DFT results

LiSr2Co3O6 in Fmmm, #69 by PBE+U → maximum atom-resolved spin moment 1.560 μ_B